Computed values

DFT-r2SCAN run on amorphous GaZnO_x (Ga/Zn = 5/1), Ga atom (bonded to 4 O at 1.81 to 1.87 Å) (the highest in coupling of 3 such), non-defective cell, melt-quench realization 5 (remark: such values missed their lab check; a learned potential made the glass) finished: ⁷¹Ga quadrupolar coupling constant C_Q = 12.6 MHz, η (EFG) = 0.80
r²SCAN on HSE06 geometries run on rock-salt MgO, complex of a Ti-on-Mg substitution and a vacant Mg site, charge -2, spin 1, about C2v symmetry, nucleus: O with 4 Mg at 1.98 to 2.06 Å and 1 Ti at 2.09 Å, 2.09 Å from the atom with the most spin, mean of 2 alike (remark: in a test radical the isotropic part was over 25% off the all-electron value) finished: isotropic hyperfine parameter a for ¹⁷O = 0.11 MHz, axial component of the ¹⁷O hyperfine tensor, (A∥ − A_iso)/2 = -2.38 MHz
HSE06 on r²SCAN+rVV10 geometries run on Pca2₁ HfO2 with 6.25% Y on cation sites, compensated by vacancies on 1.56% of O sites, Hf30Y2O63 SQS supercell, one configuration, matched to the polar phase's (001) plane at +1% biaxial strain, own lowest-energy orientation (remark: not checked against measurements) finished: energy of the highest filled state with respect to the polar Pca2_1 film's, with the anions as the alignment reference = -0.01 eV, conduction band edge relative to that of the polar Pca21 film, with levels aligned at the anions = 0.02 eV
r²SCAN+rVV10 run on amorphous InGaZnO4 with 6.9 OH per nm², band of the W-F stretch of F bonded to W (the 2nd highest in wavenumber of 3 such; one mode per cell) at the reacting site before the step O-WF5* + H2O → O-WF4(OH)* + HF (earlier: WF6 binds at O-H and loses F as HF), 1.2 nm² cell (remark: not checked against measurements; one small patch, and a learned potential made the glass) finished: infrared intensity per cell for polarization perpendicular to the surface = 23 km/mol
rev-vdW-DF2//r²SCAN+rVV10 run on bare InAs(110), etch step *AsH2 + *AsH → *As + AsH3(g) (AsH3 forming from AsH2 and a neighbouring AsH; once the site has reacted with 3 HBr), 1.57 nm² cell (remark: not checked against measurements; a better way to the gas may need less; includes a rearrangement after desorption) finished: product desorption energy = -0.23 eV
r²SCAN on HSE06 geometries run on monoclinic Ga2O3, complex of a C-on-O substitution and a S-on-O substitution, charge +1, spin 1/2, on the O site with 3 Ga at a mean 1.91 Å and the O site with 3 Ga at a mean 1.91 Å, about C1 symmetry, nucleus: S with 1 C at 1.75 Å and 2 Ga at 2.23 to 2.35 Å, part of the defect, 1.75 Å from the atom with the most spin (remark: this charge is never the stable one) finished: ³³S nuclear quadrupole coupling constant = -22.3 MHz, N↑ − N↓ in the atom's Voronoi cell = 0.113 electrons
harmonic transition-state theory on RPBE//rev-vdW-DF2 run on reaction AlCl* → Al* + Cl* on Al/Rh-terminated RhAl(110) precovered with 7.9 P per nm², lateral cell area: 1.01 nm² (remark: the layer has a lower arrangement that the search missed; the barrier may be too high, as the path starts above the reactants' lowest state; the surface itself rearranges; counts from the reactant's rearranged layer; the top may be too high, as its layer is in a higher form than the reactant's; the search may have missed a lower arrangement of the layer) finished: log10 of the probability of reaction per surface impingement from the gas at 300 °C = -9.2
DFT-r2SCAN run on 2H-WS2 (P63/mmc), complex of a N-on-S substitution and a N-on-S substitution, 2H polytype, at the measured lattice, charge 0, Cs symmetry, local vibrational mode: the 7th highest of 8, mostly of atoms other than the defect's N and N, in a phonon gap (remark: its lab check passed, but had no case like this) finished: wave number within the harmonic approximation = 206 cm-1
HSE06 on r²SCAN geometries run on Ga-doped MgZnO2 (Pmc2₁), 12.5% Ga_Zn, 2.6×10²¹ cm⁻³, ordered alloy, neutral dopants in a periodic supercell, undoped r2SCAN lattice parameters, without SOC (remark: not checked against measurements) finished: relative band velocity at E_F (doped/undoped, with the dopant-array band-folding correction) = 1.05, spectral weight of the unfolded band at the Fermi surface = 97 %, Ga-derived fraction of the band at the Fermi level E_F = 7.0 %, fraction of the band on the replaced host atom prior to doping, at the Fermi surface = 3.9 %
HSE06 ΔSCF on r²SCAN+rVV10 geometries run on clean (-111)-oriented monoclinic HfO2 surface, C atom (bonded to 2 F and C, and to O of the surface) of intact adsorbed hexafluorobutadiene, surface coverage 0.76 nm⁻² (remark: its lab check passed, but had no case like this; at best metastable, as a reacted form is lower) finished: C 1s binding energy (referenced to the vacuum level of the adsorbate-free surface, calibrated to one measured line) = 296.72 eV
DFT-r2SCAN run on In-Ga-Zn oxide (amorphous, 5:1:3 metal atomic ratio), O atom (bonded to 3 In and 1 Zn; to 4 In without the defect; 2.65 Å from the defect) at an O vacancy holding one H (charge -1; as H on metal; the missing O was bonded to 2 In and 2 Zn; nearest metals Zn at 1.7 Å, Zn at 2.0 Å, In at 2.3 Å, In at 2.4 Å and Ga at 3.5 Å) (remark: such values missed their lab check; a learned potential made the glass; it may ionize in a larger cell; metals trap two of the electrons, and in HSE06 such forms are almost never as stable as charge +1) finished: C_Q (e²qQ/h) of ¹⁷O = -3.18 MHz, η (EFG) = 0.58
rev-vdW-DF2 run on bare NiAl(110), ordered monolayer of the phosphonic acid C18H39O3P (R-PO(OH)2 → RPO3H* + ½ H2, R = octadecyl), 4.33 molecules per nm², 1 per cell (remark: this kind of calculation missed its lab check; such changes were mostly too negative) finished: ΔΦ = -1.92 eV
HSE06 ΔSCF on r²SCAN+rVV10 geometries run on pristine (0001) facet of β-phase Si3N4, surface Si atom (bonded to 3 N, and to F of the adsorbate; 0.2 Å below the adsorbate-free surface's top heavy atom; Si-N 1.72 to 1.75 Å, Si-adsorbate F 1.58 Å) beside reacted octafluorocyclobutane (split into C4F5 (on N and Si) and 3 × F (on Si)), surface coverage 0.67 nm⁻² (remark: its lab check passed, but had no case like this; the surface is metastable, as it has a lower form; other products may be lower) finished: Si 2p3/2 binding energy (referenced to the vacuum level of the adsorbate-free surface, calibrated to one measured line) = 108.05 eV, Si 2p3/2 binding energy shift relative to the substrate peak = 1.24 eV
ωB97X-D3(BJ) run on pre-reactive complex in the gas-phase insertion reaction of SnCl2 with SiCl2 to give Sn(SiCl3)Cl, singlet spin state finished: ΔS(298 K, 1 bar) relative to separated reactants = -168.6 J/(mol K), Sn···Cl separation in the additional bonding contact between the reactants = 2.61 Å, MBO of the extra Sn–Cl bond between the two reactants = 0.49, net charge of the first reactant fragment from Hirshfeld population analysis = 0.07 e
RPBE on rescaled r²SCAN geometries run on Ta2Si (I4/mcm), isolated [100] wire in vacuum, 0.63 nm in diameter,, Ta8Si4 per period, 12 atoms in total finished: largest atomic moment, m_max = 0.14 μB, algebraically smallest magnetic moment on any atom (largest moment defined as positive) = -0.01 μB, sum of local magnetic moments per 12-atom cell = 0.47 μB
ωB97M-V//r²SCAN+rVV10 run on adsorbate-free InP(110), reaction Mg (adatom) + In (top layer) → Mg (top layer) + In (adatom) (incorporation of an adatom), lateral cell area of 1.47 nm² (remark: not checked against measurements) finished: incorporation energy ΔE (exothermic negative) = -0.74 eV
DFT-HSE06 run on CuAu-type GaInAs2, Nb-on-Ga substitution, alloy with ordered site occupancies, energetically preferred defect structure taken separately for each charge (remark: not checked against measurements) finished: ε(+1/0) − E_VBM at ΔV/V = -1.5% (hydrostatic) = 0.399 eV, ε(+1/0) − E_VBM at ΔV/V = +1.5% (hydrostatic) = 0.403 eV, CTL (+1/0) referenced to the valence band edge, -2% in-plane biaxial strain on (001) = 0.316 eV, CTL (+1/0) referenced to the valence band edge, +2% in-plane biaxial strain on (001) = 0.442 eV, (+1/0) charge transition level relative to the valence band maximum, -1% strain from uniaxial stress along [100] (tetragonal cell) = 0.342 eV, (+1/0) charge transition level relative to the valence band maximum, +1% strain from uniaxial stress along [100] (tetragonal cell) = 0.385 eV
r²SCAN with HSE06 band edges run on Al7BN8 (Cm), Gd-on-B substitution, atomically ordered alloy (remark: the carriers may be the host's own; a further charge may be stable) finished: lowest value of q among the stable charge states = 0.00 e
LAK on r²SCAN geometries run on amorphous InZnO_x (In/Zn = 2/1), In atom (bonded to 6 O and 1 H; to 6 O without the defect; 2.37 Å from the defect) at interstitial H (charge -1; as H on metal; nearest metals In at 1.8 Å, In at 2.1 Å, In at 2.4 Å, Zn at 3.0 Å and Zn at 3.1 Å) (remark: such values missed their lab check, which had only other elements; a learned potential made the glass; usually not the lowest form at this charge; the sign means little, as η is near 1) finished: indium-115 quadrupolar coupling C_Q = -146 MHz
HSE06//r²SCAN+rVV10 run on initially bare hexagonal La2O3(0001) after adsorption of 7.5 HF per nm², removal of one surface atom as H2O(g), A = 1.20 nm² per surface cell (remark: not checked against measurements; a rebuilt layer, which a real surface needn't reach; an upper bound) finished: removal energy of the most easily removed site found, with surface species providing any ligands = 2.29 eV
r²SCAN on r²SCAN+rVV10 geometries run on amorphous ZrO2, reaction Zr-O + H2S → Zr-SH + H-O of one molecule with one Zr-O bond, at one 2.18 Å bond picked as typical, with the attacked Zr bonded to 7 O, and the leaving O to 3 Zr at angles of 102° and 103° to the bond (remark: not checked against measurements; a learned potential made the glass; other bonds change too; the search is unsure in glasses with a metal) finished: initial-state energy (molecule next to the bond) referenced to the free gas and the bare glass = 3.97 eV
LC-ωPBE-D3(BJ)/SMD//B3LYP-D4 run on H3O⁺-mediated Sc–N bond hydrolysis in ScCl2(H2O)–NHSc(OH)2(H2O) (ScN cluster model) in aqueous solution, 3 additional explicit water molecules, 1 M etchant, hydrolysis (remark: this method missed its lab check; the change with temperature is unreliable; the metal has fewer neighbors than in many solids, so may react far more easily than its film; the metal may hold too few waters; ωB97M-V's barriers on metals are below measured ones; forms with a further bridge, which can be much lower, were left out) finished: common logarithm of the transition-state theory (TST) rate per bond per second in 1 molar etchant at 80 °C = 2.8, common logarithm of the transition-state theory (TST) rate per bond per second in 1 molar etchant at 160 °C = 4.5
r²SCAN+rVV10 on rev-vdW-DF2 geometries run on surface-hydroxylated alpha-Al2O3(0001) with bridged OH groups at an areal density of 15.3 nm⁻², ordered monolayer of the aminosilane C10H16F9NSi (O-H* + R-SiMe2(NMe2) → O-SiMe2R* + HNMe2, R = 1H,1H,2H,2H-perfluorohexyl), 2.56 molecules/nm², 2 per cell (remark: not checked against measurements) finished: SAM formation energy per molecule vs the unfunctionalized surface and gas-phase precursor (negative if exothermic) = -0.79 eV
DD-r²SCAN run on 2H-AlN, Re-on-Al substitution, N↑ − N↓ equivalent to 4 μB at q = 0 and 5 μB at q = -1, higher-lying local minimum at q = 0 (remark: such values missed their lab check) finished: vertical optical emission energy, conduction band to defect, charge 0 before capture = 1.25 eV, vertical photoionization energy for electron emission from charge state -1 = 3.17 eV, vertical photoluminescence energy for hole capture at charge -1 = 3.48 eV, vertical excitation energy from the VBM to the defect level, initial charge state 0 = 5.40 eV